{"compound": "4H-SiC(0001), with one H on each top Si atom, after adsorbing 2.0 O per nm²", "system": "removal of one surface atom as CO2(g), 0.98 nm² surface cell", "method": "rev-vdW-DF2//r2SCAN+rVV10", "remark": "not checked against measurements; a rebuilt layer, which a real surface needn't reach; an upper bound; on the hexagonally stacked one of this polytype's two terraces", "E_removal (easiest site found, any ligands from the surface) [eV]": 6.73}
{"compound": "(2×1)-reconstructed Si(100) with one H on every dimer atom after H→I exchange of 3.4 per nm²", "system": "removal of one surface atom as SiI2(g), 1.18 nm² surface cell", "method": "r2SCAN+rVV10", "remark": "not checked against measurements; an upper bound", "E_removal (easiest site found, any ligands from the surface) [eV]": 6.37}
{"compound": "initially bare (100) surface of TiN after replacing 5.6 N per nm² with 3 F each", "system": "removal of one surface atom as TiF4(g), 0.71 nm² surface cell", "method": "RPBE//r2SCAN+rVV10", "remark": "not checked against measurements; a rebuilt layer, which a real surface needn't reach; an upper bound", "E_removal (easiest site found, any ligands from the surface) [eV]": 0.69}
{"compound": "Cu(100) + 1.0 Br/nm² (adsorbed on the bare surface)", "system": "removal of one surface atom as CuBr(g), 1.01 nm² surface cell", "method": "r2SCAN+rVV10", "remark": "not checked against measurements; an upper bound", "E_removal (easiest site found, any ligands from the surface) [eV]": 4.69}
{"compound": "chlorine-modified amorphous HfO2 in which 5.0 out of 6.7 OH per nm² have been substituted by Cl", "system": "removal of one surface atom as HfCl4(g), 1.20 nm² surface cell", "method": "rev-vdW-DF2//r2SCAN+rVV10", "remark": "not checked against measurements; a rebuilt layer, which a real surface needn't reach; an upper bound; one patch of a glass that a learned potential made", "E_removal (easiest site found, any ligands from the surface) [eV]": 6.38}
{"compound": "hydroxylated rutile SnO2(110), with 4.7 terminal OH and 4.7 bridging OH per nm², after adsorbing 6.2 HCl per nm²", "system": "removal of one surface atom as SnCl4(g), 1.29 nm² surface cell", "method": "r2SCAN+rVV10", "remark": "not checked against measurements; an upper bound; sensitive to the slab's thickness", "E_removal (easiest site found, any ligands from the surface) [eV]": 5.65}
{"compound": "Au(100) + 8.9 Br/nm² (adsorbed on the bare surface)", "system": "removal of one surface atom as AuBr(g), 1.34 nm² surface cell", "method": "rev-vdW-DF2//r2SCAN+rVV10", "remark": "not checked against measurements; a rebuilt layer, which a real surface needn't reach; an upper bound", "E_removal (easiest site found, any ligands from the surface) [eV]": 2.43}
{"compound": "HBr/α-Al2O3(0001) adsorption system (2.9 molecules nm⁻², initially clean surface)", "system": "removal of one surface atom as H2O(g), 1.37 nm² surface cell", "method": "HSE06//r2SCAN+rVV10", "remark": "not checked against measurements; an upper bound", "E_removal (easiest site found, any ligands from the surface) [eV]": 2.44}
{"compound": "initially bare Ni(110), after adsorbing 5.9 H per nm²", "system": "removal of one surface atom as Ni(g), 0.68 nm² cell", "method": "RPBE//r2SCAN+rVV10", "remark": "not checked against measurements; an upper bound; its electronic state is in doubt", "E_removal (easiest site found, any ligands from the surface) [eV]": 4.56}
{"compound": "initially bare NiAl(110), after adsorbing 1.1 H per nm²", "system": "removal of one surface atom as Ni(g), 0.92 nm² cell", "method": "r2SCAN+rVV10", "remark": "not checked against measurements; an upper bound", "E_removal (easiest site found, any ligands from the surface) [eV]": 5.79}
{"compound": "Si0.5Ge0.5(100), with OH on each dimer's Si and H on its Ge, on alternate sides of the row, after replacing 3.3 OH per nm² by Cl", "system": "removal of one surface atom as SiCl(g), 1.23 nm² cell", "method": "rev-vdW-DF2//r2SCAN+rVV10", "remark": "not checked against measurements; an upper bound; one random arrangement of the alloy", "E_removal (easiest site found, any ligands from the surface) [eV]": 5.14}
{"compound": "rutile-type TiO2(110) slab with 1.7 HBr per nm² adsorbed on its originally bare surface", "system": "removal of one surface atom as H2O(g), 1.15 nm² surface cell", "method": "rev-vdW-DF2//r2SCAN+rVV10", "remark": "not checked against measurements; an upper bound; sensitive to the slab's thickness", "E_removal (easiest site found, any ligands from the surface) [eV]": 2.85}
{"compound": "Ag(100) + 12.0 Cl/nm² (adsorbed on the bare surface)", "system": "removal of one surface atom as AgCl(g), 1.33 nm² surface cell", "method": "r2SCAN+rVV10", "remark": "not checked against measurements; a rebuilt layer, which a real surface needn't reach; an upper bound", "E_removal (easiest site found, any ligands from the surface) [eV]": 2.78}
{"compound": "Al(110) + 2.2 H/nm² (adsorbed on the bare surface)", "system": "removal of one surface atom as AlH(g), 0.90 nm² surface cell", "method": "r2SCAN+rVV10", "remark": "not checked against measurements; an upper bound", "E_removal (easiest site found, any ligands from the surface) [eV]": 3.11}
{"compound": "initially bare AlN(10-10), after adsorbing 19.4 H per nm²", "system": "removal of one surface atom as NH3(g), 0.93 nm² cell", "method": "rev-vdW-DF2//r2SCAN+rVV10", "remark": "not checked against measurements; a rebuilt layer, which a real surface needn't reach; an upper bound", "E_removal (easiest site found, any ligands from the surface) [eV]": 0.82}
{"compound": "initially bare amorphous InGaZnO4, after adsorbing 6.0 HBr per nm²", "system": "removal of one surface atom as GaBr3(g), 1.16 nm² cell", "method": "HSE06//r2SCAN+rVV10", "remark": "not checked against measurements; a rebuilt layer, which a real surface needn't reach; an upper bound; one patch of a glass that a learned potential made", "E_removal (easiest site found, any ligands from the surface) [eV]": 2.66}
{"compound": "hydroxyl-covered β-Ga2O3(010) (terminal OH: 5.8/nm², bridging OH: 5.8/nm²) after an uptake of 0.7 HF/nm²", "system": "removal of one surface atom as H2O(g), 1.37 nm² surface cell", "method": "rev-vdW-DF2//r2SCAN+rVV10", "remark": "not checked against measurements; an upper bound", "E_removal (easiest site found, any ligands from the surface) [eV]": 0.89}
{"compound": "initially bare Mo(110), after adsorbing 4.8 F per nm²", "system": "removal of one surface atom as Mo(g), 0.84 nm² cell", "method": "rev-vdW-DF2//r2SCAN+rVV10", "remark": "not checked against measurements; an upper bound", "E_removal (easiest site found, any ligands from the surface) [eV]": 6.87}
{"compound": "H/InP(110) with 4.1 H atoms nm⁻² adsorbed on the originally clean surface", "system": "removal of one surface atom as PH3(g), 1.47 nm² surface cell", "method": "HSE06//r2SCAN+rVV10", "remark": "not checked against measurements; an upper bound", "E_removal (easiest site found, any ligands from the surface) [eV]": 1.26}
{"compound": "rearranged form of bare β-Si3N4(0001), after replacing 4.0 N per nm² by 3 F each", "system": "removal of one surface atom as SiF4(g), 1.50 nm² cell", "method": "r2SCAN+rVV10", "remark": "not checked against measurements; a rebuilt layer, which a real surface needn't reach; an upper bound", "E_removal (easiest site found, any ligands from the surface) [eV]": 6.44}
{"compound": "initially bare Ge(100), with buckled dimers (p(2×2)), after adsorbing 6.3 HBr per nm²", "system": "removal of one surface atom as GeBr4(g), 1.28 nm² cell", "method": "rev-vdW-DF2//r2SCAN+rVV10", "remark": "not checked against measurements; a rebuilt layer, which a real surface needn't reach; an upper bound", "E_removal (easiest site found, any ligands from the surface) [eV]": 3.31}
{"compound": "fluorinated bixbyite In2O3(111), with 3.4 bridging F per nm², after adsorbing 4.5 HF per nm²", "system": "removal of one surface atom as H2O(g), 1.78 nm² cell", "method": "HSE06//r2SCAN+rVV10", "remark": "not checked against measurements; a rebuilt layer, which a real surface needn't reach; an upper bound", "E_removal (easiest site found, any ligands from the surface) [eV]": 0.95}
{"compound": "Ir(111) + 7.9 S/nm² (adsorbed on the bare surface)", "system": "removal of one surface atom as Ir(g), 0.76 nm² surface cell", "method": "RPBE//r2SCAN+rVV10", "remark": "not checked against measurements; an upper bound", "E_removal (easiest site found, any ligands from the surface) [eV]": 7.20}
{"compound": "rearranged form of α-cristobalite SiO2(101) with NH2, after replacing 4.9 NH2 per nm² by Cl", "system": "removal of one surface atom as SiCl4(g), 1.63 nm² surface cell", "method": "r2SCAN+rVV10", "remark": "not checked against measurements; an upper bound; the surface is metastable, as it has a lower form", "E_removal (easiest site found, any ligands from the surface) [eV]": 13.31}